Simulation summary

Calculations on a Zn atom (neighbours O at 1.95, 2.01 and 2.08 Å; H at 1.63 Å; nearest metal Zn at 2.64 Å; 1.63 Å from the defect) at an O vacancy holding one H (charge +1; as H on metal; the missing O was bonded to 1 Ga and 3 Zn; nearest metals Zn at 1.9 Å, Zn at 1.9 Å, Ga at 2.4 Å, Zn at 3.0 Å and Ga at 3.4 Å) in amorphous In-Ga-Zn-O (In:Ga:Zn = 1:3:2) with r²SCAN ΔSCF (remark: not checked against measurements; a learned potential made the glass; without the cell's charged background, about 0.2 eV higher per unit of positive charge) yield a zinc 2p core-level binding energy minus its mean value in the film without defects of 0.58 eV.

With LAK ΔSCF on r²SCAN geometries, we obtain for a Zn atom (with a share of the trapped electrons; neighbours O at 1.92 and 2.15 Å; nearest metal Zn at 2.45 Å; 2.73 Å from the defect) at interstitial H (charge -1; as a hydroxyl; nearest metals Ga at 2.4 Å, Zn at 2.6 Å, Zn at 2.7 Å, Zn at 2.8 Å and Zn at 2.8 Å) in amorphous Ga-Zn oxide (Ga:Zn = 1:5) (remark: not checked against measurements; a learned potential made the glass; metals trap two of the electrons, and in HSE06 such forms are almost never as stable as charge +1; includes a lasting rearrangement of the glass; without the cell's charged background, about 0.2 eV higher per unit of positive charge) a zinc 2p core-level binding energy minus its mean value in the film without defects of 0.12 eV.